DFT results

## NaAc3Se4 (space group Pm-3m)
r2SCAN+rVV10 results
mean atomic volume: 30.5 A^3/atom